Calculated properties

AM05 predicts that neutral Cu(W) (14-fold site) in W2RuCuAl4 (Pmm2, orthorhombic) (32-site supercell, all Δμ = 0 relative to the elemental phases) (remark: doubtful: it includes the strain energy of another functional's geometry) has a defect formation energy of -0.37 eV.
r2SCAN+D3(BJ) gives neutral V(O) (4-fold site) in CaWO4 (P2/c, monoclinic) (24-site supercell, all Δμ = 0 relative to the elemental phases) a defect formation energy of 5.57 eV.
DFT-PBEsol predicts that neutral V(Na) (site 1 of 2) in Na2PbMnCl6 (R3, rhombohedral) (30-site supercell, all Δμ = 0 relative to the elemental phases) has a defect formation energy of 3.17 eV.
DFT-HSE06 predicts that neutral V(In) (site 2 of 3) in In3Ga3As4Sb2 (Pmm2, orthorhombic) (24-site supercell, all Δμ = 0 relative to the elemental phases) (remark: doubtful: it includes the strain energy of another functional's geometry) has a defect formation energy of 2.60 eV.
DFT-PBEsol predicts that neutral V(C) in MgSnC2O6 (R-3, rhombohedral) (40-site supercell, all Δμ = 0 relative to the elemental phases) has a defect formation energy of 5.00 eV.
DFT-r2SCAN predicts that neutral V(C) (next to 3 Hf, 2 Nb and 1 Ti) in TiHf2NbC4 (P2/m, monoclinic) (32-site supercell, all Δμ = 0 relative to the elemental phases) has a defect formation energy of 1.28 eV.
SCAN+rVV10 gives neutral V(Al) (2-fold site) in RhAl5 (I4/mcm, tetragonal) (Al-rich environment, 48 atoms per supercell) (remark: doubtful: it includes the strain energy of another functional's geometry) a defect formation energy of 1.86 eV.
r2SCAN+rVV10 predicts that neutral V(Zr) (site 3 of 3) in YZr5N6 (C2/m, monoclinic) (36-site supercell, all Δμ = 0 relative to the elemental phases) (remark: doubtful: it includes the strain energy of another functional's geometry) has a defect formation energy of 3.22 eV.
DFT-r2SCAN predicts that neutral W(As) (8-fold site) in WAs2 (C2/m, monoclinic) (As-rich environment, 36 atoms per supercell) has a defect formation energy of 2.52 eV.
r2SCAN+rVV10 gives neutral V(O) in Ba2FeBiO6 (I4/mmm, tetragonal) (30-site supercell, all Δμ = 0 relative to the elemental phases) (remark: not the ground state; doubtful: it includes the strain energy of another functional's geometry) a defect formation energy of 1.29 eV.
PET-OMAD-S (machine-learned potential) gives neutral Sn(Se) (site 3 of 5) in HfSn3S3Se5 (P3m1, trigonal) (36-site supercell, all Δμ = 0 relative to the elemental phases) (remark: doubtful: it includes the strain energy of another functional's geometry) a defect formation energy of 0.33 eV.
DFT-HSE06 gives neutral Mg(Ni) in MgLaNi2Ga2 (P-3m1, trigonal) (24-site supercell, all Δμ = 0 relative to the elemental phases) (remark: doubtful: it includes the strain energy of another functional's geometry) a defect formation energy of 1.06 eV.
SCAN+rVV10 predicts that a neutral Sc vacancy (6-fold site) in YSc4CuS8 (R3m) (28-atom cell, from the pure elements) (remark: doubtful: it includes the strain energy of another functional's geometry) has a defect formation energy of 8.47 eV.
rSCAN predicts that neutral Zn(Cd) in MgCdZnO3 (C2/m, monoclinic) (36-site supercell, all Δμ = 0 relative to the elemental phases) (remark: doubtful: it includes the strain energy of another functional's geometry) has a defect formation energy of -0.71 eV.
DFT-HSE06 gives neutral V(W) (next to 8 W) in ordered W0.875Mo0.125 (Im-3m, cubic) (W-rich environment, 32 atoms per supercell) (remark: doubtful: it includes the strain energy of another functional's geometry) a defect formation energy of 4.16 eV.
optB88-vdW predicts that neutral Se(W) (site 1 of 2) in Ta2W2S3Se5 (P3m1, trigonal) (48-site supercell, all Δμ = 0 relative to the elemental phases) (remark: doubtful: it includes the strain energy of another functional's geometry) has a defect formation energy of 5.08 eV.